Computed values

## low-density a-InGaZnO4 model with ρ = 4.75 g·cm⁻³, O atom (bonded to 1 In, 1 Ga and 2 Zn; 2.41 Å from the defect) at interstitial H (charge -1; as H on metal; nearest metals In at 1.9 Å, Zn at 1.9 Å, In at 2.3 Å, Ga at 3.1 Å and In at 3.3 Å)
r²SCAN results
remark: such values missed their lab check; a learned potential made the glass; usually not the lowest form at this charge; includes a lasting rearrangement of the glass
quadrupole coupling C_Q of ¹⁷O: -2.54 MHz
field-gradient asymmetry η: 0.79

## gas-phase reaction AuMe3(vtms) → AuMe3 + SiMe3(vinyl), vtms: vinyltrimethylsilane
a collision-limit estimate on ωB97M(2)//PBE0-D3(BJ) results
remark: not checked against measurements
log10 of an upper bound on the high-pressure rate constant in s⁻¹ (200 °C): 9.5
log10 of an upper bound on the high-pressure rate constant in s⁻¹ (300 °C): 11.3
log10 of an upper bound on the high-pressure rate constant in s⁻¹ (400 °C): 12.6

## Si-I, interstitial Zr, spin-polarized, total moment 2 μB at charge state +2 and 3 μB at charge state +1
HSE06 results
remark: the spin is unsure; such barriers missed their lab check, and real ones can be far lower
Marcus capture barrier (electron capture at charge +2): 2.14 eV
Marcus capture barrier (hole capture at charge +1): 0.13 eV

## reaction Co(tmeda)* → Co* + tmeda* on Si-terminated CoSi2(111), tmeda: tetramethylethylenediamine
optB88-vdW//rev-vdW-DF2 results
remark: the same calculation in rev-vdW-DF2 missed its lab check
activation barrier from the adsorbed reactant: 0.60 eV

## the reaction SiHN(CH3)2* → SiN(CH3)2* + H* on Si/Ti-terminated C54-TiSi2(131) (axes a < b < c)
harmonic transition-state theory on RPBE//rev-vdW-DF2 results
log10 of the forward rate constant in s⁻¹ (200 °C): 8.5
log10 of the forward rate constant in s⁻¹ (300 °C): 9.4
log10 of the forward rate constant in s⁻¹ (400 °C): 10.1
log10 of the backward rate constant in s⁻¹ (300 °C, per site at unit coverages): 9.2

## Rh (No. 225), interstitial He, p(He) = 1 bar, compound formation neglected
RPBE on rescaled r2SCAN geometries results
remark: not checked against measurements
log10 of the solubility in He atoms per host atom (100 °C): -75.0
log10 of the solubility in He atoms per host atom (400 °C): -43.9
log10 of the solubility in He atoms per host atom (800 °C): -29.5

## an isolated pair of neutral Ti and Ru atoms, lowest electronic state found, classical scattering by the repulsive part of the potential, by centre-of-mass energy
scalar-relativistic r2SCAN results
remark: not checked against measurements
momentum-transfer cross section (at 100 eV): 3.54 Å²
momentum-transfer cross section (at 300 eV): 2.34 Å²
momentum-transfer cross section (at 1000 eV): 1.34 Å²
momentum-transfer cross section (at 3000 eV): 0.684 Å²

## MnP-type NiSi(010)–rock-salt TaN(111)–MnP-type NiSi(010) trilayer with 7 atomic planes of Ta-terminated TaN, layers given from bottom to top, coincidence supercell of 3:10:3 surface cells, strain ≤ 2.3%, close-packed directions rotated by 7° then 7° from one crystal to the next
PBEsol results
remark: the same calculation in r2SCAN missed its lab check; an idealized interface; a lower structure may exist
work of adhesion (between the TaN and the upper NiSi): 4.48 J/m²

## B_Ti defect 2.2 Å below the Ti(0001) surface
r2SCAN+rVV10 on rescaled rev-vdW-DF2 geometries results
remark: the same calculation in rev-vdW-DF2 missed its lab check on pure metals; magnetic, but relaxed without spin
substitution energy (B taken from gaseous BH3 minus 3/2 H2, Ti returned to solid Ti): -0.83 eV
segregation energy (from the like site 4.5 Å deep, negative if this site is favored): -0.29 eV

## single Ca adatom on a free-standing pristine 1H-WSe2 monolayer, at the saddle point for penetration through the sheet
r2SCAN+rVV10 results
deformation energy of the sheet: 6.98 eV

## V(C5H5)2 in the solid state, molecular solid, P21/c, 2 f.u. per primitive cell
r2SCAN-D4//rev-vdW-DF2 results
remark: the same calculation in rev-vdW-DF2 missed its lab check on differences between like compounds; melting and decomposition are ignored; this method overstates metal-organics' vapor pressures, on average over tenfold; a very soft mode may overstate the entropy and pressure
log10 of the vapor pressure in Pa (0 °C): 0.9
log10 of the vapor pressure in Pa (25 °C): 2.1
log10 of the vapor pressure in Pa (50 °C): 3.0
log10 of the vapor pressure in Pa (100 °C): 4.5
sublimation temperature at a vapor pressure of 1 Torr: 299 K

## reactant complex (RC) for MoOCl4 + SiH(OSiH3)3 → MoO(Si(OSiH3)3)Cl3 + HCl in the gas phase, singlet; second reactant: a molecular model of a hydride; surface modeled: silica
ωB97X-D3(BJ) results
H-Cl distance (bond that the reaction forms): 2.87 Å
H-Cl Mayer bond order (bond that the reaction forms): 0.00

## WC (No. 187), free-standing (0001) nanofilm (thickness 0.43 nm), 3 atomic layers, symmetric W termination
PBEsol + non-self-consistent spin-orbit coupling on rescaled r2SCAN geometries results
density of states at the Fermi level: 0.380 states/(eV atom)

## tetragonal (P42/nmc) Hf0.5Zr0.5O2 with Be on 3.12% of the cation sites and compensating vacancies on 1.56% of the O sites, clamped to the polar phase's (111) plane at +2% biaxial strain, in its own lowest orientation, one quasi-random Zr16Hf15BeO63 cell
r2SCAN+rVV10 results
remark: not checked against measurements; the tetragonal cell is distorted, and is tetragonal only on average
mean optical permittivity: 4.81

## gas-phase dissociative ionization e⁻ + GeMeF2 → GeMeF⁺ + F + 2 e⁻
B2GP-PLYP-D3(BJ)//ωB97X-D3(BJ) results
remark: not checked against measurements
thermochemical threshold energy at 0 K: 12.86 eV

## gas-phase DI channel e⁻ + BBrI → 2e⁻ + BI⁺ + Br
B2GP-PLYP-D3(BJ)//ωB97X-D3(BJ) results
remark: not checked against measurements
thermochemical threshold energy at 0 K: 12.07 eV

## Σ65 (810)[001] symmetric tilt grain boundary in fcc Ir
RPBE results
remark: not checked against measurements
work of separation: 3.75 J/m²

## wurtzite AlN with Zn on 8.33% of the cation sites and Si on 8.33% of the cation sites, (0001) film at 0% biaxial strain, one quasi-random Al40Zn4Si4N48 cell
LDA results
remark: the same calculation in r2SCAN+rVV10 missed its lab check
optical permittivity perpendicular to c: 4.60
optical permittivity along c: 4.85

## gas-phase dissociation GeH2(iPr)⁻ → GeH2 + iPr⁻
ωB97M-V//ωB97X-D3(BJ) results
remark: not checked against measurements
dissociation energy at 0 K: 3.61 eV

## ScNi4As2 (No. 136), geometry optimized at the r²SCAN level
PBEsol + Boltzmann transport with a constant relaxation time results
remark: the same calculation in r2SCAN missed its lab check on Hall coefficients for a constant mean free path; the mean Hall coefficient's sign depends on the scattering that is assumed; so anisotropic that a polycrystal's value can lie far from the mean
ordinary weak-field Hall coefficient at 295 K (negative if electron-like) (field along a): 0.860 ×10⁻¹⁰ m³/C
ordinary weak-field Hall coefficient at 295 K (negative if electron-like) (field along c): 4.95 ×10⁻¹⁰ m³/C
ordinary weak-field Hall coefficient at 295 K (negative if electron-like) (averaged over directions): 2.22 ×10⁻¹⁰ m³/C

## SiH2I2 on a free-standing MoS2 monolayer, coverage 0.72 × 10¹⁴ cm⁻², molecular state
ωB97M-V//r2SCAN+rVV10 results
remark: not checked against measurements
adsorption energy (negative if bound): -0.55 eV

## amorphous In-Ga-O with In:Ga = 3:1, metal atom (of those within 4 Å) whose 1s level changes most at interstitial H (charge +1)
HSE06 ΔSCF on r2SCAN geometries results
remark: not checked against measurements; a learned potential made the glass; without the cell's charged background, about 0.2 eV higher per unit of positive charge; some sites aren't minima in HSE06; some sites include a lasting rearrangement of the glass
core-level Ga 2p binding-energy shift (relative to its element's mean in the defect-free film, mean over 4 sites where that is Ga): 0.22 eV
core-level Ga 2p binding-energy shift (relative to its element's mean in the defect-free film, lowest of 4 sites where that is Ga): 0.01 eV
core-level Ga 2p binding-energy shift (relative to its element's mean in the defect-free film, highest of 4 sites where that is Ga): 0.44 eV

## slab model of the tetragonal Hf0.5Zr0.5O2 (101) surface (P42/nmc, free-standing, 5 cation layers), 2 H2O adsorbed on each side of the slab per 45 Å² cell, Hf and Zr on alternating planes, indexed to a 3.6 × 3.6 × 5.2 Å bulk cell
one-shot HSE06 on r2SCAN+rVV10 orbitals and geometries results
remark: not checked against measurements; it may have no barrier to the lower form; sensitive to the arrangement of H; only metastable
change in ionisation energy from the bare film (from the bulk band edge, mean of both faces): -0.56 eV

## amorphous HfO2 with 6.7 OH per nm², reaction SiH3Me → SiH2Me* + H* (SiH3Me = methylsilane), 1.19 nm² cell
optB88-vdW//r2SCAN+rVV10 results
remark: not checked against measurements; one patch of a glass that a learned potential made; the product is barely a minimum
reaction energy (from the separated reactants to the adsorbed products): 0.32 eV

## SiH3(NMe2) adsorbed on bare Ge(100), with buckled dimers (p(2×2)), coverage 0.78 × 10¹⁴ cm⁻², molecular state
r2SCAN+rVV10 results
shortest bond from adsorbate N to surface Ge: 2.13 Å
largest change in Si-N bond length on adsorption: 0.104 Å
largest change in C-N bond length on adsorption: 0.032 Å
largest change in Si-H bond length on adsorption: -0.014 Å

## bare (111)-oriented copper surface, N atom (bonded to 2 H and N, and to Cu of the surface; one of 2 alike) of intact adsorbed N2H4, surface coverage 1.14 nm⁻²
RPBE ΔSCF on r2SCAN+rVV10 geometries results
core-level N 1s binding energy (from the Fermi level, calibrated to one measured line): 400.89 eV

## NF3 on the clean rutile TiO2(110) surface, coverage 0.87 × 10¹⁴ cm⁻², molecular state
r2SCAN+rVV10 results
remark: not checked against measurements; depends on the slab's thickness
adsorption energy (negative if bound): -0.50 eV

## bare Ru(0001), reaction MoO2Cl2 → MoOCl2* + O* at a full inhibitor layer of acetylacetone (enol) (bound by Hacac → C5H7O2* + ½ H2; 2.5 per nm²), 1.57 nm² cell, gas at 10 Pa
transition-state theory on r2SCAN+rVV10 results
remark: not checked against measurements; the inhibitors move aside, over an unknown barrier; the product can fall back, so it assumes a further step that takes 1 s; with estimated vibrations
log10 of the net rate per site in s⁻¹, ignoring competing reactions (250 °C): -6.0
log10 of the net rate per site in s⁻¹, ignoring competing reactions (400 °C): -7.7
log10 of the net rate per site in s⁻¹, ignoring competing reactions (550 °C): -8.7

## alpha-Al2O3, N dopant on an O site, charge 0, spin 1/2, about C2 symmetry, nucleus: O with 4 Al at 1.86 to 1.97 Å, 2.87 Å from the atom with the most spin, mean of 2 alike
DD-PBE0 on HSE06 geometries results
isotropic ¹⁷O hyperfine coupling a: -3.63 MHz
axial ¹⁷O hyperfine coupling b (A∥ = a + 2b): -2.29 MHz
quadrupole coupling eQVzz/h of ¹⁷O: 2.38 MHz
net spin on the atom (in its Voronoi cell): 0.011 electrons

## gas-phase reaction AuMe(py) → AuMe + pyridine, py: pyridine
a collision-limit estimate on CCSD(T)//PBE0-D3(BJ) results
remark: not checked against measurements
log10 of an upper bound on the high-pressure rate constant in s⁻¹ (200 °C): 2.9
log10 of an upper bound on the high-pressure rate constant in s⁻¹ (300 °C): 5.5
log10 of an upper bound on the high-pressure rate constant in s⁻¹ (400 °C): 7.2

## NbAs (No. 109), free-standing (001) nanofilm (thickness 0.59 nm), asymmetric slab of 4 atomic layers, ordered N adlayer (8.3 atoms/nm²) on the Nb-terminated top surface
PBEsol on rescaled r2SCAN geometries results
remark: not checked against measurements
adsorption energy per N atom (against ½ N2, negative if bound, without zero-point energy): -0.87 eV

## fluorosilicate glass (SiOF) with 7% F (modelled as Si36F8O68), reaction Si-F + HF → Si-F + HF of one molecule with one Si-F bond, at one 1.59 Å bond picked as typical, with the attacked Si bonded to 1 F and 3 O, and the leaving F to 1 Si
PBE0-D3(BJ) on r2SCAN+rVV10 geometries results
remark: not checked against measurements; the glass is a bond-switching model
energy of the molecule beside the bond before it reacts (relative to the free gas and the empty glass): -0.41 eV